bare In0.5Ga0.5As(110), surface As atom (bonded to H, 2 Ga and In; 0.6 Å below the adsorbate-free surface's top heavy atom) beside reacted HBr (split into Br (on In) and H (on As)), coverage 0.69 per nm² | r2SCAN on r2SCAN+rVV10 geometries (remark: the alloy is an ordered stand-in; other products may be lower) | Bader charge of As (ground state): -0.32 e | Bader charge of As (with the core hole, counting its charge): -0.42 e
zinc-blende GaAs, Ga-Be pair (Ga_As–Be_Ga), charge -1, atom: As with 1 Be at 2.21 Å and 3 Ga at 2.46 to 2.47 Å, 2.2 Å from the defect | r2SCAN meta-GGA | Bader charge of As (ground state): -1.03 e | change in the Bader charge of As (from the perfect crystal): -0.36 e
bare InAs(110), surface As atom (bonded to H and 3 In; 0.4 Å below the adsorbate-free surface's top heavy atom) beside the adsorbed product of the step NH3 → NH2* + H* (NH3 dissociates at a bond to H), coverage 0.64 per nm² | r2SCAN on r2SCAN+rVV10 geometries (remark: the product may have lower forms) | Bader charge of As (ground state): -0.34 e | Bader charge of As (with the core hole, counting its charge): -0.39 e